First-principles data

| Formula | Case | Functional | Remark | Energy relative to the polar Pca21 film [meV per formula unit] |
|---|---|---|---|---|
| HfO₂ in the tetragonal P42/nmc structure with Ca replacing 6.25% of the cations, charge-balanced by vacancies on 3.12% of the O sites | clamped to the polar phase's (111) plane at +2% biaxial strain, in its own lowest orientation, one quasi-random Hf30Ca2O62 cell | r2SCAN+rVV10 | this method missed its lab check; the tetragonal cell is distorted, and is tetragonal only on average | -17.4 |
| tetragonal (P42/nmc) Hf0.5Zr0.5O2 with Lu on 6.25% of the cation sites and compensating vacancies on 1.56% of the O sites | clamped to the polar phase's (111) plane at +2% biaxial strain, in its own lowest orientation, one quasi-random Hf15Zr15Lu2O63 cell | HSE06 on r2SCAN+rVV10 geometries | the same calculation in r2SCAN+rVV10 missed its lab check; the tetragonal cell is distorted, and is tetragonal only on average | 13.8 |
| Pca2₁ Hf₀.₅Zr₀.₅O₂ with 6.25% Ca on cation sites, compensated by vacancies on 3.12% of O sites | clamped to the polar phase's (001) plane at -2% biaxial strain, in its own lowest orientation, one quasi-random Hf15Zr15Ca2O62 cell | PBEsol | not checked against measurements | -23.7 |
| Y/Ta co-doped tetragonal Hf₀.₅Zr₀.₅O₂ (P42/nmc) with 6.25% Y and 6.25% Ta on the cation sites | clamped to the polar phase's (001) plane at -2% biaxial strain, in its own lowest orientation, one quasi-random Hf14Zr14Y2Ta2O64 cell | HSE06 on r2SCAN+rVV10 geometries | the same calculation in r2SCAN+rVV10 missed its lab check | 24.6 |
| vacancy-compensated Zn-doped Hf₀.₅Zr₀.₅O₂ (monoclinic, P21/c) with 3.12% Zn on cation sites and 1.56% vacancies on O sites | clamped to the polar phase's (111) plane at +2% biaxial strain, in its own lowest orientation, one quasi-random Zr16Hf15ZnO63 cell | PBEsol | not checked against measurements | -19.1 |
| polar orthorhombic (Pca21) HfO2 with Y on 6.25% of the cation sites and compensating vacancies on 1.56% of the O sites | clamped to the polar phase's (111) plane at +2% biaxial strain, in its own lowest orientation, one quasi-random Hf30Y2O63 cell | PBEsol | not checked against measurements | 0.0 |
| antipolar orthorhombic Pbca ZrO₂ with an erbium cation fraction of 6.25% and a compensating oxygen-vacancy concentration of 1.56% of O sites | clamped to the polar phase's (001) plane at +2% biaxial strain, in its own lowest orientation, one quasi-random Zr30Er2O63 cell | r2SCAN+rVV10 | not checked against measurements | -18.6 |
| t-phase (P42/nmc) Hf₀.₅Zr₀.₅O₂ with an uncompensated O-vacancy concentration of 3.12% of O sites | clamped to the polar phase's (111) plane at 0% biaxial strain, in its own lowest orientation, one quasi-random Hf16Zr16O62 cell | r2SCAN+rVV10 | this method missed its lab check | 44.0 |
| P21/c monoclinic phase of HfO₂ with Ti dopants occupying 12.5% of cation sites | clamped to the polar phase's (001) plane at -2% biaxial strain, in its own lowest orientation, one quasi-random Hf28Ti4O64 cell | r2SCAN+rVV10 | not checked against measurements | -45.0 |
| vacancy-compensated In-doped ZrO₂ (monoclinic, P21/c) with 6.25% In on cation sites and 1.56% vacancies on O sites | clamped to the polar phase's (111) plane at +2% biaxial strain, in its own lowest orientation, one quasi-random Zr30In2O63 cell | r2SCAN+rVV10 | not checked against measurements | -9.0 |
| polar orthorhombic (Pca21) Hf0.5Zr0.5O2 | clamped to the polar phase's (101) plane at -3% biaxial strain, in its own lowest orientation, one quasi-random Hf16Zr16O64 cell | LDA | not checked against measurements | 0.0 |
| non-polar orthorhombic (Pbcn) Hf0.5Zr0.5O2 with Al on 6.25% of the cation sites and Ta on 6.25% of the cation sites | clamped to the polar phase's (001) plane at 0% biaxial strain, in its own lowest orientation, one quasi-random Hf14Zr14Al2Ta2O64 cell | r2SCAN+rVV10 | not checked against measurements | 72.5 |